Simulation summary

## α-HfMo2O8
r²SCAN+D4 results
crystallographic density Dx: 4.82 g/cm^3
energy relative to competing phases: -2 meV per atom

## HfMoO4 (C2/m)
a search for hops corrected in HSE06 (with a learned potential, which alone relaxed some or all structures) results
3D migration barrier of interstitial H (HSE06): 1.18 eV

## (100)-oriented ScNiP surface (Pnma), no spin
GGA-PBEsol results
work function: 2.56 eV

## CdBe2Se3 (Fdd2)
r²SCAN+U, scaled to measurement results
Eem(Mn²⁺) from r²SCAN+U: 2.14 eV

## Hg2Cd2ZnTe5 (I-4m2)
HSE06 hybrid DFT results
calculated energy gap: 0.88 eV

## Sc4In2C (I4/mmm), (001) surface
r2SCAN meta-GGA results
surface energy γ: 0.48 J/m2

## (0001)-oriented YHf2N3 surface (P-3m1)
r2SCAN meta-GGA results
surface energy γ: 2.24 J/m2

## Heusler Co2MnSi (Fm-3m)
r2SCAN meta-GGA results
magnetization M: 1.25 Bohr magnetons per atom
expt.: saturation moment per atom = 1.24 μB (L2_1)